Calculated properties

## Au₄CdGe₂S₇ in No. 9, (111̄) slab
r²SCAN results
remark: may be polar
γ_surf: 0.20 J/m^2

## Cu2CdGeSeS3 in Cm, (001) surface
r²SCAN results
remark: may be polar
γ_surf: 0.97 J/m^2

## OPtY₃ in No. 63, (011) slab
r2SCAN+rVV10 results
γ_surf: 1.38 J/m^2

## LiO₈SmW₂ in No. 82, (112) slab
r²SCAN results
γ_surf: 0.61 J/m^2

## ErCu4Be in P-6m2, (21-31) surface
r²SCAN results
γ_surf: 1.69 J/m^2

## CaGa₅ in No. 191, (213̄1) slab
r2SCAN+rVV10 results
γ_surf: 0.66 J/m^2

## tetragonal CaO₃Ti, (110) slab
r²SCAN results
γ_surf: 1.24 J/m^2

## stannite Cu₂GeHgTe₄ in No. 121, (103) slab
r2SCAN+rVV10 results
γ_surf: 0.51 J/m^2

## CaInI3 in Cmcm, (011) surface
r2SCAN+rVV10 results
γ_surf: 0.22 J/m^2

## AlMg₂Tm₃ in No. 164, (011̄2) slab
r²SCAN results
γ_surf: 1.15 J/m^2

## AsTa in No. 109, (110) slab
r²SCAN results
γ_surf: 2.05 J/m^2

## HfNi₆Si₄ in No. 166, (011̄5) slab
r²SCAN results
γ_surf: 2.03 J/m^2

## AgBe₈Cd₁₅O₂₄ in No. 1, (1̄11) slab
r²SCAN results
γ_surf: 0.95 J/m^2

## M-type GdTaO4 in C2/c, (010) surface
r²SCAN results
γ_surf: 0.78 J/m^2

## GeHfSe₃ in No. 62, (103) slab
r2SCAN+rVV10 results
γ_surf: 0.21 J/m^2

## LiAgTiF6 in P-31c, (10-12) surface
r²SCAN results
remark: perhaps lowered by a distortion
γ_surf: 0.33 J/m^2